First-principles data

1. HgCu₂SiS₄ [I4̄2m], under an applied pressure of 4 GPa: HSE06 V/N 18.6 Å^3/atom
2. WC-type tungsten mononitride, +3% strain applied along the [0001] axis: HSE06 calculated E_g 0.00 eV
3. MgCa [Pm3̄m]: LDA electronic DOS in a window of about ±0.2 eV centered on the Fermi energy 0.904 states/eV per atom, mean carrier speed at the Fermi energy 5.088 10⁵ m/s, VRH shear modulus G 15.10 GPa, E_Hill 38.57 GPa, C11 36.55 GPa, C12 24.92 GPa
4. Ga₂SeTe₂ [R3m]: PET-OMat-S (machine-learned potential) (remark: doubtful: it includes the strain energy of another functional's geometry) E_f -0.21 eV per atom
5. UAsSe [P4/nmm]: AM05 E_f -0.87 eV per atom
6. Ga₂InZn₃Co₈Ti₂ [I4/mmm]: PBEsol electronic DOS in a window of about ±0.4 eV centered on the Fermi energy 0.505 states/eV per atom
7. CoSb2-type iridium pernitride, biaxially strained by -0.75% in the (100) plane: HSE06 d_max from Ir to its first coordination shell 2.094 Å, relative change in the (100) interplanar spacing 0.281 %
8. AlMgAg₂Sc₄ [R3̄m], +2.25% uniaxial deformation along [112̄0], cell otherwise fixed: BLYP electronic DOS in a window of about ±0.2 eV centered on the Fermi energy 1.162 states/eV per atom
9. BaZrAs2 [P63/mmc], +1% biaxial strain in the (10-10) plane: r2SCAN cell length c 14.96 Å, ρ_calc 5.792 g/cm3, average nearest-neighbor distance 2.902 Å, minimum distance from As to its nearest neighbors 2.783 Å, d_max from As to its first coordination shell 2.800 Å, relative change in the (101̄0) interplanar spacing -0.813 %
10. Y2CoNi4Si3 [P-4m2], +2% uniaxial strain along [100]: PET-OMat-S (machine-learned potential) V/N 14.9 Å^3/atom
11. SnPtCd [F4̄3m]: MACE-MPA-0 (machine-learned potential) (remark: without LO-TO splitting) highest-frequency Γ mode without LO–TO splitting 123 cm-1
12. titanium disulfide, two-dimensional (2D) nanosheet, using the HfS₂ cell parameters: HSE06 calculated E_g 1.44 eV
13. TaSrNO₂ [Pmc2₁], -1% strain applied along the [010] axis: HSE06 optical absorption threshold at 10 per micron 3.900 eV, reflectance at 589 nm 16.98 %, index of refraction at 589 nm 2.402, k at 589 nm 0.001, index of refraction at 193 nm 2.277, k at 193 nm 0.949
14. Na₂H₄InO₄F [P4/nmm]: HSE06 E_f -1.52 eV per atom
15. VNb₂Ta₂N₅ [P6̄m2], biaxially strained by -1.5% in the (0001) plane: PBEsol electronic DOS in a window of about ±0.2 eV centered on the Fermi energy 0.090 states/eV per atom, elastic strain energy 11.88 meV per atom, direction-averaged in-plane stress σ_ip (positive for tension) -12.48 GPa
16. Pt₃V [P6₃/mmc], spins antiparallel between neighbouring (0001) planes: PBEsol electronic DOS in a window of about ±0.2 eV centered on the Fermi energy 1.153 states/eV per atom, largest atomic spin magnetic moment 0.594 μ_B, ΔE with respect to the FM-initialized state 0.50 meV per V atom; vs experiment: Pt3V (phase not stated): ordered moment 1 μB (for V, 1.7 K, atomically ordered)